compound & symmetry & theory & result \\
\hline
RhPd4Au & C2/m & DFT-r2SCAN & V_zz at the Rh nucleus 2.13 ×10²¹ V/m²; EFG asymmetry parameter η at the Rh site 0.51 \\
Yb2AlSi2 & P4/mbm & DFT-r2SCAN & lightness in the CIE L*a*b* color space 72; a* value 2; colour coordinate b* -6; CIELAB chroma C* 6 \\